According to ωB97M-V//ωB97X-D3(BJ), gaseous Ta(CH2Ph)Cl4 (name: (benzyl)tetrachlorotantalum) has a cation energy change on optimisation from the neutral molecule's geometry of -0.66 eV and a negative-ion energy change on relaxing from the neutral's geometry of -0.25 eV.

At the ωB97M-V//ωB97X-D3(BJ) level, gaseous CHBr3 (name: tribromomethane) shows an E(cation, rearranged minimum) − E(cation, neutral geometry) of -0.30 eV.

At the ωB97M-V//ωB97X-D3(BJ) level, gaseous C2H5Cl (name: chloroethane) shows a cation energy change on optimisation from the neutral molecule's geometry of -0.14 eV.

According to ωB97M-V//ωB97X-D3(BJ), gaseous SnH3Cl (name: chlorotrihydridotin) has a cation energy change on optimisation from the neutral molecule's geometry of -0.42 eV.

At the ωB97M-V//ωB97X-D3(BJ) level, gaseous GaH2F (name: fluorodihydridogallium) shows an E(cation, rearranged minimum) − E(cation, neutral geometry) of -2.48 eV.

According to ωB97M-V//ωB97X-D3(BJ), gaseous CH2FO (name: fluoromethoxy radical) has an E(cation, rearranged minimum) − E(cation, neutral geometry) of -5.15 eV and a negative-ion energy change on relaxing from the neutral's geometry of -0.34 eV.

According to ωB97M-V//ωB97X-D3(BJ), gaseous SiCl2(thf) (name: dichloro(tetrahydrofuran)silicon) has a cation energy change on optimisation from the neutral molecule's geometry of -0.90 eV.

At the ωB97M-V//ωB97X-D3(BJ) level, gaseous MgBr (name: magnesium monobromide) shows a cation energy change on optimisation from the neutral molecule's geometry of -0.07 eV and a negative-ion energy change on relaxing from the neutral's geometry of -0.15 eV.

According to ωB97M-V//ωB97X-D3(BJ), gaseous Si(nBu)Cl3 (name: butyltrichlorosilane) has a cation energy change on optimisation from the neutral molecule's geometry of -0.83 eV.

According to ωB97M-V//ωB97X-D3(BJ), gaseous Ga(SiMe3)Cl2 (name: dichloro(trimethylsilyl)gallium) has a cation energy change on optimisation from the neutral molecule's geometry of -0.79 eV and a negative-ion energy change on relaxing from the neutral's geometry of -0.95 eV.

At the ωB97M-V//ωB97X-D3(BJ) level, gaseous IrMeCl3 (name: trichloro(methyl)iridium) shows a cation energy change on optimisation from the neutral molecule's geometry of -0.53 eV.

According to ωB97M-V//ωB97X-D3(BJ), gaseous In(acac) (name: (acetylacetonato)indium) has a cation energy change on optimisation from the neutral molecule's geometry of -0.59 eV.

According to ωB97M-V//ωB97X-D3(BJ), gaseous Pt(O2CH)2 (name: bis(formato)platinum) has a cation energy change on optimisation from the neutral molecule's geometry of -0.19 eV and a change in anion energy upon optimization from the neutral structure (anion rearranges) of -1.39 eV.

At the ωB97M-V//ωB97X-D3(BJ) level, gaseous NbFCl4 (name: tetrachlorofluoroniobium) shows a cation energy change on optimisation from the neutral molecule's geometry of -1.09 eV and a negative-ion energy change on relaxing from the neutral's geometry of -0.77 eV.

At the ωB97M-V//ωB97X-D3(BJ) level, gaseous Sn(OMe) (name: methoxotin) shows a cation energy change on optimisation from the neutral molecule's geometry of -0.33 eV and a negative-ion energy change on relaxing from the neutral's geometry of -0.12 eV.

At the ωB97M-V//ωB97X-D3(BJ) level, gaseous NbOCl (name: chlorooxoniobium) shows a cation energy change on optimisation from the neutral molecule's geometry of -0.15 eV and a negative-ion energy change on relaxing from the neutral's geometry of -0.19 eV.

According to ωB97M-V//ωB97X-D3(BJ), gaseous As2 (name: diarsenic) has a cation energy change on optimisation from the neutral molecule's geometry of -0.13 eV and a negative-ion energy change on relaxing from the neutral's geometry of -0.13 eV.

At the ωB97M-V//ωB97X-D3(BJ) level, gaseous [InH3]2 (name: indium trihydride dimer) shows a cation relaxation energy, E(relaxed) − E(at neutral geometry), for a cation in loosely bound fragments of -2.80 eV.

According to ωB97M-V//ωB97X-D3(BJ), gaseous AsH2(SiMe3) (name: (trimethylsilyl)arsine) has a cation energy change on optimisation from the neutral molecule's geometry of -0.76 eV.

At the ωB97M-V//ωB97X-D3(BJ) level, gaseous SiFCl3 (name: trichlorofluorosilane) shows a cation energy change on optimisation from the neutral molecule's geometry of -0.47 eV.

At the ωB97M-V//ωB97X-D3(BJ) level, gaseous BMe2(OAc) (name: (acetato)dimethylborane) shows a cation energy change on optimisation from the neutral molecule's geometry of -1.13 eV.

At the ωB97M-V//ωB97X-D3(BJ) level, gaseous Mo(EtCp)H2 (name: (ethylcyclopentadienyl)dihydridomolybdenum) shows an E(cation, rearranged minimum) − E(cation, neutral geometry) of -1.32 eV.

At the ωB97M-V//ωB97X-D3(BJ) level, gaseous Cu(acac)(OH2) (name: (acetylacetonato)(aqua)copper) (remark: a structure keeps a stray imaginary mode) shows a cation energy change on optimisation from the neutral molecule's geometry of -0.67 eV.

At the ωB97M-V//ωB97X-D3(BJ) level, gaseous HfCpMe (name: (cyclopentadienyl)(methyl)hafnium) (remark: spin-contaminated) shows a cation energy change on optimisation from the neutral molecule's geometry of -0.36 eV and a negative-ion energy change on relaxing from the neutral's geometry of -0.01 eV.

At the ωB97M-V//ωB97X-D3(BJ) level, gaseous BOF2 (name: difluorooxoboron) shows a cation energy change on optimisation from the neutral molecule's geometry of -0.76 eV and a negative-ion energy change on relaxing from the neutral's geometry of -0.57 eV.

At the ωB97M-V//ωB97X-D3(BJ) level, gaseous SiFClI2 (name: chlorofluorodiiodosilane) shows a cation energy change on optimisation from the neutral molecule's geometry of -0.43 eV and a negative-ion energy change on relaxing from the neutral's geometry of -1.36 eV.

At the ωB97M-V//ωB97X-D3(BJ) level, gaseous TaO2H (name: hydridodioxotantalum) shows an E(cation, rearranged minimum) − E(cation, neutral geometry) of -2.90 eV and a negative-ion energy change on relaxing from the neutral's geometry of -0.13 eV.

According to ωB97M-V//ωB97X-D3(BJ), gaseous PH2(NH2) (name: aminophosphine) has a cation energy change on optimisation from the neutral molecule's geometry of -1.32 eV.

According to ωB97M-V//ωB97X-D3(BJ), gaseous SiHEt3 (name: triethylsilane) has a cation energy change on optimisation from the neutral molecule's geometry of -0.90 eV.

At the ωB97M-V//ωB97X-D3(BJ) level, gaseous Si(nPr)(OMe) (name: methoxo(propyl)silicon) shows a cation energy change on optimisation from the neutral molecule's geometry of -0.46 eV.

At the ωB97M-V//ωB97X-D3(BJ) level, gaseous GeMe(CF3) (name: methyl(trifluoromethyl)germanium) shows a cation energy change on optimisation from the neutral molecule's geometry of -0.50 eV and a negative-ion energy change on relaxing from the neutral's geometry of -0.13 eV.

At the ωB97M-V//ωB97X-D3(BJ) level, gaseous YO (name: yttrium monoxide) shows a cation energy change on optimisation from the neutral molecule's geometry of -0.06 eV and a negative-ion energy change on relaxing from the neutral's geometry of -0.03 eV.